Q: What does r2SCAN give for the recoil ejection of SiHBr2 from the surface of clean Si(100)-p(2×2) (buckled dimers) + 6.8 HBr/nm² (entire SiHBr2 fragment knocked perpendicularly away from the surface, initially held by 1 Si–Si bond with its Si atom 1.29 Å lower than the highest atom, lateral cell area 1.18 nm², 0 K) (remark: this method missed its lab check on differences between elements' cohesive energies)?
A: The frozen-atom removal energy (to take neutral SiHBr2 far away with every atom frozen) is 2.68 eV.

Q: What does r²SCAN+rVV10 on r²SCAN geometries give for the recoil ejection of S from the surface of initially adsorbate-free Mo(110) slab with S added at an areal density of 1.2 nm⁻² (outermost S atom with 4 S-Mo bonds to the surface, recoil along the outward surface normal, 0.84 nm² cell, 0 K) (remark: the same calculation in r2SCAN missed its lab check on differences between elements' cohesive energies)?
A: The frozen-atom removal energy (to take neutral S far away with every atom frozen) is 6.52 eV.

Q: What does r²SCAN+rVV10 on r²SCAN geometries give for the recoil ejection of TiF4 from the surface of initially bare TiN(100), then modified (N replaced by 3 F: 2.8 per nm²) (kick along the outward normal to the group TiF4 as a whole with ligands that it shared with its neighbours, which has 1 Ti-N and 4 F-Ti bonds to the surface and whose Ti lies 0.20 Å below the highest atom, 0.71 nm² cell at 0 K) (remark: not checked against measurements)?
A: The frozen-atom removal energy (to take neutral TiF4 far away with every atom frozen) is 8.61 eV.

Task: estimate the PBEsol on r²SCAN geometries result for the recoil ejection of HfF2 from the surface of rearranged form of bare monoclinic HfO2(001), then modified (O replaced by 2 F: 2.8 per nm²) (kick along the outward normal to the group HfF2 as a whole with ligands that it shared with its neighbours, which has 4 Hf-O and 2 F-Hf bonds to the surface and whose Hf lies 1.21 Å below the highest atom, 1.06 nm² cell at 0 K) (remark: not checked against measurements; may be of another electronic state than r2SCAN's).
Answer: frozen-atom removal energy (to take neutral HfF2 far away with every atom frozen) 17.28 eV

Q: What does PBEsol on r²SCAN geometries give for the recoil ejection of O from the surface of initially adsorbate-free Ru(0001) slab with O added at an areal density of 5.3 nm⁻² (outermost O atom with 3 O-Ru bonds to the surface, recoil along the outward surface normal, 0.76 nm² cell, 0 K) (remark: the same calculation in r2SCAN missed its lab check on differences between elements' cohesive energies)?
A: The frozen-atom removal energy (to take neutral O far away with every atom frozen) is 6.12 eV.

Task: estimate the r2SCAN result for the recoil ejection of SiH from the surface of H-covered Si0.5Ge0.5(100)(2×1) (two H per dimer, one on each atom) (collective outward-normal kick to SiH, 2 Si-Si and 1 Si-Ge surface bonds, Si 1.54 Å below the highest atom, 1.22 nm² cell, 0 K) (remark: not checked against measurements).
Answer: frozen-atom removal energy (to take neutral SiH far away with every atom frozen) 6.94 eV

Task: estimate the r²SCAN+rVV10 on r²SCAN geometries result for the recoil ejection of N from the surface of initially adsorbate-free Cu(110) slab with N added at an areal density of 11.2 nm⁻² (outermost N atom with 4 N-Cu bonds to the surface, recoil along the outward surface normal, 0.72 nm² cell, 0 K) (remark: the same calculation in r2SCAN missed its lab check on differences between elements' cohesive energies).
Answer: frozen-atom removal energy (to take neutral N far away with every atom frozen) 5.64 eV

Task: estimate the PBEsol on r²SCAN geometries result for the recoil ejection of Cl from the surface of initially bare cubic TaN(100), then modified (N replaced by 3 Cl: 2.6 per nm²) (outward normal impulse on an outermost chlorine atom bound to 1 surface tantalum atom, 0.77 nm² simulation cell at 0 K) (remark: not checked against measurements; may be of another electronic state than r2SCAN's).
Answer: frozen-atom removal energy (to take neutral Cl far away with every atom frozen) 4.53 eV

Task: estimate the HSE06 on r²SCAN geometries result for the recoil ejection of Ga from the surface of bare (110)-oriented GaP surface (gallium at a depth of 0.60 Å from the slab's highest atom, attached through 3 Ga–P bonds, recoiling perpendicularly outward, 0 K, 1.25 nm² cell) (remark: not checked against measurements).
Answer: frozen-atom removal energy (to take neutral Ga far away with every atom frozen) 6.38 eV

Q: What does r²SCAN+rVV10 on r²SCAN geometries give for the recoil ejection of O from the surface of fluorinated bixbyite In2O3(111), with 10.1 F per nm² (oxygen at a depth of 1.27 Å from the slab's highest atom, attached through 3 O–In bonds, recoiling perpendicularly outward, 0 K, 1.78 nm² cell) (remark: not checked against measurements)?
A: The frozen-atom removal energy (to take neutral O far away with every atom frozen) is 6.57 eV.

Task: estimate the PBEsol on r²SCAN geometries result for the recoil ejection of H from the surface of GaN(0001), with H on three in four of the top Ga atoms (kick along the outward normal to the H atom, which has 1 H-Ga bond to the surface and is outermost, 1.05 nm² cell at 0 K) (remark: not checked against measurements).
Answer: frozen-atom removal energy (to take neutral H far away with every atom frozen) 3.52 eV

Task: estimate the RPBE on r²SCAN geometries result for the recoil ejection of Ta from the surface of bare Ta(100) surface (outward normal recoil of the highest atom, an Ta with 9 Ta-Ta surface bonds, cell area 0.87 nm², 0 K) (remark: the same calculation in r2SCAN missed its lab check on differences between elements' cohesive energies).
Answer: frozen-atom removal energy (to take neutral Ta far away with every atom frozen) 8.28 eV